DFT results

Cd2I2BrCl, sheet by PBE0@PBE → computed band-gap energy 4.21 eV
galena (lead sulfide), (110) surface plane, 4.2-Å-thick slab by HSE06@PBE → computed band-gap energy 2.43 eV [lab value: bulk PbS (NaCl type, Fm-3m): band gap 0.42 eV]
Nb1 O4 Ti1 [Cmmm], (100) surface plane, 6.6-Å-thick slab by DFT-PBEsol → computed band-gap energy 0.00 eV
C1 Ge1 Si2 [P-4m2] by DFT-PBEsol → computed band-gap energy 0.00 eV